Calculated properties

r2SCAN-D4//ωB97X-D3(BJ) predicts that the gas-phase oxidative addition Rh(EtCp)(CO) + H2 → RhH2(EtCp)(CO) (remark: the same calculation in ωB97M-V missed its lab check on transition metals' reaction enthalpies) has a Δ<sub>r</sub>H(298 K) of -166.3 kJ/mol.
PBE0-D3(BJ)/SMD//B3LYP-D4 predicts that the rupture of the Si–N linkage upon NH<sub>2</sub>O⁻ attack on SiF<sub>3</sub>–N(SiH<sub>3</sub>)<sub>2</sub> (a molecular model of silicon nitride) in aqueous media (extra explicit waters: 3, etchant: 1 M, mechanism: associative) (remark: this method missed its lab check) has a free energy of the pre-reaction complex with respect to the isolated reactants at 25 °C of 288.1 kJ/mol, a ΔG(INT1, adduct) at 25 °C relative to separated reactants of -23.6 kJ/mol, a free energy of the second transition state (Si–O bond formation and hydrogen transfer) with respect to the isolated reactants at 25 °C of -10.7 kJ/mol, a G(INT2, adduct) − G(separated reactants) at 25 °C of -62.1 kJ/mol, a free energy at 25 °C of the third activated complex (cleavage of the Si-N bond) with the separated reactants taken as zero of -39.8 kJ/mol and a ΔG(INT3, adduct) vs. separated reactants at 25 °C of -82.2 kJ/mol.
r2SCAN+rVV10 gives initially bare amorphous InGaZnO4, after replacing 6.0 O per nm² by S (1.16 nm² cell) (remark: a rebuilt layer, which a real surface needn't reach; one patch of a glass that a learned potential made) a vacuum level offset between the modified and unmodified surfaces (modified minus unmodified), referenced to the bulk-like region of the slab of -0.06 eV.
r2SCAN + Boltzmann transport predicts that MnP-structured PdSi(010) dosed with 14.6 O atoms per nm² at random positions and annealed (mean of 2 realizations, slab cross-section 137 Å²) (remark: this method missed its lab check on pure metals) has a 1 − p, with p the Fuchs specularity parameter (0 for specular reflection) of 0.828, a direction-averaged (ρ − ρ<sub>bulk</sub>)·d per surface of a thick film of 19.03 μΩ cm nm, a resistivity increase due to surface scattering times film thickness, per surface, for thick films carrying current along [100] of 13.58 μΩ cm nm and a resistivity increase due to surface scattering times film thickness, per surface, for thick films carrying current along [001] of 24.50 μΩ cm nm.
rev-vdW-DF2 predicts that a bilayer heterojunction with a PtS<sub>2</sub> top layer and a polar CuInP<sub>2</sub>S<sub>6</sub> bottom layer (polar layer strained into a √3×√3 on 1×1 coincidence cell at 30° rotation, with both its copper side and its dipole facing PtS<sub>2</sub>) (remark: not checked against measurements) has a CB offset of PtS<sub>2</sub> measured from the polar layer's CB edge of -0.604 eV and a PtS<sub>2</sub> CB edge vs. vacuum below the polar layer of -5.272 eV.
r2SCAN ΔSCF on r2SCAN+rVV10 geometries predicts that a Sb atom (bonded to 3 Cu of the surface) of reacted SbCl3 (split into Sb (on Cu) and 3 × Cl (on Cu)) on adsorbate-free Cu (111) facet (at a coverage of 1.14/nm²) (remark: its lab check passed, but had no case like this; its calibration, in a metal, may not carry over; other products may be lower) has a Sb 3d5/2 core-level binding energy (CLBE, Fermi-level reference, aligned to one measured peak) of 526.94 eV.
PBEsol gives antipolar orthorhombic (Pbca) ZrO2 with Ti on 25% of the cation sites (stress-free, one quasi-random Zr24Ti8O64 cell) (remark: not checked against measurements) a smallest of the three pseudocubic lattice parameters of 4.937 Å, a length of the middle pseudocubic axis of 5.004 Å and a longest edge of the pseudocubic cell of 5.177 Å.
ωB97M-V//ωB97X-D3(BJ) gives gas-phase fragmentation of the Ga(O)H⁻ anion to O⁻ and neutral GaH (remark: not checked against measurements) a ΔE of dissociation at 0 K of 3.43 eV.
transition-state theory on optB88-vdW//r2SCAN+rVV10 gives the reaction [C4H4N]* + HfCp(NMe2)3 → NMe2* + [C4H4N]Hf(C5H5)(NMe2)2 (HfCp(NMe2)3 = (cyclopentadienyl)tris(dimethylamido)hafnium) at a full inhibitor layer of pyrrole (bound by pyrrole + OH* → C4H4N* + H2O; 3.3 per nm²) on a-HfO<sub>2</sub> with a surface OH coverage of 6.7 per nm² (surface cell area 1.19 nm², p = 10 Pa) (remark: not checked against measurements; one patch of a glass that a learned potential made; with estimated vibrations) an E<sub>A</sub> (Arrhenius) for volatile product desorption at 250 °C of 1.28 eV and a log10 k in s⁻¹ for the product desorption step at 250 °C of 8.8.
LAK on r2SCAN geometries gives an O atom (bonded to 1 Ga and 3 Zn; 2.73 Å from the defect) at an O vacancy (charge 0; the missing O was bonded to 1 Ga and 3 Zn; nearest metals Zn at 1.5 Å, Zn at 1.6 Å, Zn at 1.9 Å, Ga at 2.6 Å and Zn at 3.1 Å) in amorphous In-Ga-Zn oxide (In:Ga:Zn = 1:3:6) (remark: such values missed their lab check; a learned potential made the glass; includes a lasting rearrangement of the glass) a nuclear quadrupole coupling constant C_Q of ¹⁷O of -3.08 MHz.
transition-state theory with Eckart tunneling on ωB97M-V//ωB97X-D3(BJ) (ωB97X-V for some structures) gives the gas-phase reaction MoOF4 + SiH(OSiH3)3 → MoH(O)F3 + SiF(OSiH3)3 (second reactant: a molecular model of a hydride; surface modeled: silica) (remark: not checked against measurements; part of the path wasn't followed, so the barrier may be higher) a log10 rate constant (cm3 molecule-1 s-1, 100 °C, high-P limit) of -24.2, a log10 rate constant (cm3 molecule-1 s-1, 200 °C, high-P limit) of -22.3, a log10 rate constant (cm3 molecule-1 s-1, 300 °C, high-P limit) of -21.1 and a log10 rate constant (cm3 molecule-1 s-1, 400 °C, high-P limit) of -20.2.
rev-vdW-DF2 gives tin adatom on a single layer of SnO in vacuum, with no substrate (remark: such values missed their lab check) a (0/-) acceptor level above the valence band of 2.33 eV, a (0/-) acceptor level below the conduction band of 0.72 eV, an ε(0/-1) − E<sub>vac</sub> of -3.26 eV, a (-/2-) double acceptor level above the valence band of 3.17 eV, a (-/2-) double acceptor level below the conduction band of -0.12 eV and an ε(-1/-2) − E<sub>vac</sub> of -2.41 eV.
r2SCAN+SOC gives NbRh in #10 (relaxed using the r2SCAN functional, b the shortest axis and c the longest) (remark: the lattice has imaginary phonons at 295 K in one or more functionals) a ⟨v<sub>F</sub>⟩ of 4.66 ×10⁵ m/s.
transition-state theory on optB88-vdW//r2SCAN+rVV10 predicts that the reaction C4H12NOSi* + H2 → C4H13NOSi + H* at a full inhibitor layer of bis(dimethylamino)dimethylsilane (bound by SiMe2(NMe2)2 + H* → SiC4H12N* + C2H7N; 2.3 per nm²) on hydroxylated monoclinic ZrO<sub>2</sub> (-111) surface with a bridging OH density of 4.5 nm⁻² (surface cell area 1.33 nm², p = 10 Pa) (remark: r2SCAN+rVV10 missed its lab check on layers' densities and losses; other bonds change too; with estimated vibrations) has an E<sub>A</sub> (Arrhenius) for volatile product desorption at 250 °C of 1.29 eV and a log10 k in s⁻¹ for the product desorption step at 250 °C of 8.7.
rev-vdW-DF2 predicts that an ordered monolayer of the phosphonic acid C4H11O3P (R-PO(OH)2 → RPO3H* + H*, R = butyl, H* on a surface anion) on Al<sub>2</sub>O<sub>3</sub>(0001) (α phase, clean surface) (molecular coverage 5.11 nm⁻², 1 per periodic cell) (remark: not checked against measurements; protons moved, so the layer isn't quite the equation's product; includes a rearrangement of the surface) has an average reaction energy per adsorbate (uncoated surface and gas as reference, negative = favourable) of -3.65 eV and a reaction energy per unit area relative to the uncoated surface and gas-phase molecules (negative = favorable) of -18.6 eV/nm².
ωB97M-V/C-PCM//B3LYP-D4 with no outer waters gives [Bi(H<sub>2</sub>O)<sub>8</sub>]³⁺(aq) + C<sub>3</sub>H<sub>3</sub>N<sub>2</sub>⁻(aq) ⇌ [Bi(C<sub>3</sub>H<sub>4</sub>N<sub>2</sub>)(OH)(H<sub>2</sub>O)<sub>4</sub>]²⁺(aq) + 3 H<sub>2</sub>O (ligand, in any protonation state: pyrazole) (remark: the same calculation in ωB97M-V/SMD missed its lab check) a log₁₀ K<sub>bind</sub> (25 °C) of 29.0.
HSE06 on r2SCAN geometries gives an In atom (bonded to 5 O; 3.30 Å from the defect) at interstitial H (charge -1; as H on metal; nearest metals Ga at 1.8 Å, In at 1.9 Å, Ga at 2.8 Å, In at 3.1 Å and In at 3.3 Å) in amorphous In-Ga-Zn-O (In:Ga:Zn = 2:2:1) (remark: such values missed their lab check, which had only other elements; a learned potential made the glass; usually not the lowest form at this charge) a ¹¹⁵In nuclear quadrupole coupling constant (C_Q) of 265 MHz.
ωB97M-V without VV10//ωB97X-D3(BJ) predicts that gaseous Ir(C5Me5)(cod) (name: (1,5-cyclooctadiene)(pentamethylcyclopentadienyl)iridium) (remark: not checked against measurements) has a mean static electronic polarizability volume α′ of 34.7 Å^3.
HSE06-D3(BJ) on r2SCAN+rVV10 geometries gives an isolated O<sub>2</sub> molecule on defect-free, free-standing hexagonal bilayer SiO<sub>2</sub> (remark: r2SCAN+rVV10 missed its lab check on the few such cases measured) a physisorption energy (negative if bound) of -0.093 eV and an energy at the minimum within the aperture relative to the separated gas and sheet of 0.045 eV.
ωB97M-V/SMD//B3LYP-D4 with 12 explicit outer waters and a learned potential's vibrations gives the aqueous conversion of [Mn(C6H5O7)(H2O)4]⁻ (octahedral, sextet, ligand bound by 2 carboxyl O, protonated at alcohol O) to [Mn(C6H5O7)(H2O)3]⁻ (octahedral, sextet, ligand bound by 1 alcohol OH and 2 carboxyl O, protonated at coordinated alcohol O) (balanced by liquid water; ligand, in any protonation state: citrate) (remark: not checked against measurements; unsure by about 10 kJ/mol) a standard Gibbs energy change at 25 °C of 9.0 kJ/mol.
rev-vdW-DF2 gives Mo–CH<sub>3</sub>C(CH<sub>2</sub>)(CH<sub>3</sub>)N bond cleavage in adsorbed Mo(CH<sub>3</sub>C(CH<sub>2</sub>)(CH<sub>3</sub>)N) on Mo(110), with both fragments staying adsorbed (remark: this method missed its lab check; an earlier saddle may be higher) an activation energy (E<sub>a</sub>) relative to the adsorbed reactant state of 0.30 eV.
rev-vdW-DF2 predicts that SiClF<sub>3</sub>* → SiClF<sub>2</sub>* + F* on the Si-terminated (10-11) surface of hexagonal MoSi<sub>2</sub> (remark: this method missed its lab check) has an activation energy (E<sub>a</sub>) relative to the adsorbed reactant state of 0.92 eV and an apparent activation energy relative to the gas-phase reactant of 0.64 eV.
transition-state theory on r2SCAN+rVV10 predicts that the reaction Mo(PhEt)2 → Mo(PhEt)* + PhEt (Mo(PhEt)2 = bis(ethylbenzene)molybdenum) on AlN(0001) with a mixed 3:1 NH<sub>2</sub>:NH<sub>3</sub> termination, one group on every top Al atom (surface cell area 1.00 nm², p = 10 Pa) (remark: this method missed its lab check on sticking probabilities; a lower path may exist; a structure isn't fully relaxed; from a constrained structure, not a true saddle; the polar slab has an unscreened field; with estimated vibrations) has a log10 of the reaction probability per impingement at T = 250 °C of -13.3.
PBEsol + Boltzmann transport with a constant mean free path predicts that Sb<sub>2</sub>SrZn in #62 (r2SCAN-optimized geometry with lattice parameters b < c < a) (remark: the same calculation in r2SCAN missed its lab check; without dispersion, so weakly bound layers or chains may lie too far apart; its Fermi surface is small, so slight doping could change this greatly) has a normal Hall coefficient at 295 K (low field along a, negative for n-type conduction) of -234 ×10⁻¹⁰ m³/C, an ordinary R<sub>H</sub> (B ∥ b, B → 0, 295 K) of 240 ×10⁻¹⁰ m³/C, an ordinary Hall coefficient R<sub>0</sub> in the low-field limit (T = 295 K, H ∥ c, negative for electrons) of 58.4 ×10⁻¹⁰ m³/C and a direction-averaged initial slope dρ_H/dB of the ordinary Hall resistivity at 295 K (negative if electron-like) of 21.4 ×10⁻¹⁰ m³/C.
optB88-vdW//r2SCAN+rVV10 predicts that tetrakis(dimethylamido)hafnium adsorbed on disordered RuO<sub>2</sub> on Ru(0001) with an OH density of 3.8 nm⁻² (ruthenium native-oxide model) (surface cell area 1.57 nm²) (remark: not checked against measurements; a structure isn't fully relaxed; includes a change of the surface's moments; includes a rearrangement of the surface; its electronic state is in doubt; one patch of a glass that a learned potential made) has a non-dissociative adsorption energy (negative if bound) of -3.39 eV.
scalar-relativistic r2SCAN gives the isolated neutral B–Se diatomic system (lowest-energy state found, ratio of the interatomic potential to the unscreened nuclear repulsion) (remark: not checked against measurements) a Coulomb screening factor for atoms 0.35 Å apart of 0.145, a Coulomb screening factor for atoms 0.4 Å apart of 0.119, a Coulomb screening factor for atoms 0.45 Å apart of 0.0959, a Coulomb screening factor for atoms 0.5 Å apart of 0.0778, a Coulomb screening factor for atoms 0.6 Å apart of 0.0526 and a Coulomb screening factor for atoms 0.7 Å apart of 0.0371.
RPBE on rescaled rev-vdW-DF2 geometries gives Br in place of one Si atom 3.0 Å below the Si-terminated NiSi2(111) surface (remark: the same calculation in rev-vdW-DF2 missed its lab check on pure metals) a substitution energy ΔE<sub>sub</sub> (Br source: HBr gas minus 0.5 H<sub>2</sub>, Si sink: solid Si) of 3.62 eV and a segregation energy ΔE<sub>seg</sub> referenced to a like site 4.6 Å beneath the surface (negative values favour this site) of -0.10 eV.
TASK gives W substituting for In, with extra H, close to the interface of amorphous Al<sub>2</sub>O<sub>3</sub> with bixbyite-type In<sub>2</sub>O<sub>3</sub>(001) (depth into In<sub>2</sub>O<sub>3</sub> (bixbyite) from interface 1: 0.9 Å) (remark: one site in one model; the passivant doesn't stay bonded at the defect; its depth differs with its charge; the same calculation in HSE06 missed its lab check) a (+4/+3) charge-transition level measured from the valence-band top of bixbyite In<sub>2</sub>O<sub>3</sub> of 1.93 eV and a (+3/+1) charge-transition level measured from the valence-band top of bixbyite In<sub>2</sub>O<sub>3</sub> of 2.44 eV.
PW6B95-D3(BJ)//ωB97X-D3(BJ) predicts that the gas-phase reaction between SiH<sub>3</sub>N(CH<sub>3</sub>)<sub>2</sub> and OH yielding SiH<sub>2</sub>N(CH<sub>3</sub>)<sub>2</sub> and H<sub>2</sub>O by abstraction has a Δ<sub>r</sub>H(298 K) of -122.2 kJ/mol.
ωB97M-V//ωB97X-D3(BJ) predicts that the reaction RuF3(OH)(g) + e⁻ → RuF3⁻(g) + OH(g) (remark: not checked against measurements; a ground state's spin is unsure) has a thermodynamic energy threshold E<sub>thr</sub> at 0 K of -0.47 eV.
HSE06 on r2SCAN geometries predicts that an In atom (with a share of the trapped electrons; neighbours O at 2.18, 2.22, 2.32 and 2.38 Å; nearest metal Zn at 2.67 Å; 1.62 Å from the defect) at an O vacancy holding one H (charge -1; as H on metal; the missing O was bonded to 3 Ga; nearest metals In at 1.6 Å, Zn at 1.7 Å, In at 2.6 Å, Ga at 2.7 Å and Zn at 3.9 Å) in amorphous In-Ga-Zn oxide (In:Ga:Zn = 1:2:1) (remark: such values missed their lab check, which had only other elements; a learned potential made the glass; metals trap two of the electrons, and in HSE06 such forms are almost never as stable as charge +1) has a ¹¹⁵In nuclear quadrupole coupling constant (C_Q) of -310 MHz and an electric field gradient asymmetry parameter of 0.43.
ωB97M-V//r2SCAN+rVV10 gives the etch reaction ScF3(s) + 2 pyridine(g) → ScF3(py)2(g) (py = pyridine) of bulk ScF3 in Pm-3m (remark: only r2SCAN+rVV10 has a lab check's verdict) an overall reaction energy, normalised to the number of atoms removed of 1.10 eV.